Calculated properties

- SnNa2TeO6 (#182), point defect V(O)^×: r²SCAN vacancy formation energy of the most electronegative element 3.36 eV, ΔM_tot per vacancy 0.00 μ_B